DFT results

AgLuSn (P6₃mc) | r²SCAN | ħω_p 2.23 eV | rms electron group velocity at EF 5.88 ×10⁵ m/s | ρ·λ 61.6 ×10⁻¹⁶ Ω m² | plasma frequency along the direction where it is lowest 1.54 eV | maximum plasma energy ħω_p 2.50 eV | resistivity scaling figure of merit ρλ for the best axis 50.2 ×10⁻¹⁶ Ω m²
Ag8ZnGa2 (C2/m) | r²SCAN | ħω_p 6.86 eV | rms electron group velocity at EF 11.1 ×10⁵ m/s | ρ·λ 12.1 ×10⁻¹⁶ Ω m² | plasma frequency along the direction where it is lowest 6.44 eV | maximum plasma energy ħω_p 7.19 eV | resistivity scaling figure of merit ρλ for the best axis 11.3 ×10⁻¹⁶ Ω m²
Ag₃Al₄Zn₄ (P-1) | r²SCAN | ħω_p 7.30 eV | rms electron group velocity at EF 10.5 ×10⁵ m/s | ρ·λ 10.4 ×10⁻¹⁶ Ω m² | plasma frequency along the direction where it is lowest 6.40 eV | maximum plasma energy ħω_p 8.38 eV | resistivity scaling figure of merit ρλ for the best axis 8.31 ×10⁻¹⁶ Ω m²
Y3Bi2Se (P-3m1) | r²SCAN+rVV10 | ħω_p 3.27 eV | rms electron group velocity at EF 6.42 ×10⁵ m/s | ρ·λ 30.1 ×10⁻¹⁶ Ω m² | plasma frequency along the direction where it is lowest 2.38 eV | maximum plasma energy ħω_p 3.64 eV | resistivity scaling figure of merit ρλ for the best axis 24.5 ×10⁻¹⁶ Ω m²
GaNiRh₆ (C2/m) | r²SCAN | ħω_p 3.47 eV | rms electron group velocity at EF 2.59 ×10⁵ m/s | ρ·λ 12.5 ×10⁻¹⁶ Ω m² | plasma frequency along the direction where it is lowest 2.95 eV | maximum plasma energy ħω_p 3.73 eV | resistivity scaling figure of merit ρλ for the best axis 11.4 ×10⁻¹⁶ Ω m²
Ca₃RhZn₈ (R3m) | r²SCAN | ħω_p 3.38 eV | rms electron group velocity at EF 4.37 ×10⁵ m/s | ρ·λ 20.2 ×10⁻¹⁶ Ω m² | plasma frequency along the direction where it is lowest 3.37 eV | maximum plasma energy ħω_p 3.42 eV | resistivity scaling figure of merit ρλ for the best axis 20.2 ×10⁻¹⁶ Ω m²
IrRh₁₄Zn (Amm2) | r²SCAN | ħω_p 5.01 eV | rms electron group velocity at EF 3.29 ×10⁵ m/s | ρ·λ 7.10 ×10⁻¹⁶ Ω m² | plasma frequency along the direction where it is lowest 4.20 eV | maximum plasma energy ħω_p 5.39 eV | resistivity scaling figure of merit ρλ for the best axis 6.23 ×10⁻¹⁶ Ω m²
BaPdSn₂ (Cmcm) | r²SCAN | ħω_p 4.23 eV | rms electron group velocity at EF 6.14 ×10⁵ m/s | ρ·λ 17.7 ×10⁻¹⁶ Ω m² | plasma frequency along the direction where it is lowest 2.91 eV | maximum plasma energy ħω_p 5.05 eV | resistivity scaling figure of merit ρλ for the best axis 12.4 ×10⁻¹⁶ Ω m²